{"compound": "FeGd3O6", "space_group": "Cmc2_1", "method": "derived from displacements and Berry phases for the dielectric response (r2SCAN+rVV10)", "lowest polar transverse optical phonon frequency ω_TO [cm⁻¹]": 112}